First-principles data

Q: What does MS1 give for tetragonal NiPd4Fe4Mn [P4mm]?
A: The net spin moment is 1.81 Bohr magnetons per atom.